Ir(cyclo[C(CH2)CHCHCHCH])(cod) adsorbed on Ir(211), cod: 1,5-cyclooctadiene
functional: rev-vdW-DF2
shortest bond between an Ir atom of the adsorbate and an Ir atom of the surface: 2.69 angstrom
shortest C–Ir bond length between adsorbate and surface: 2.09 angstrom
longest iridium-carbon bond length in the adsorbate: 2.24 angstrom
largest C-C bond length inside the adsorbate: 1.54 angstrom